DFT results

formula, space group, functional, compression modulus [GPa]
HfTi2TaSi8, Pm, PET-MAD-S 1.6 (machine-learned potential), 141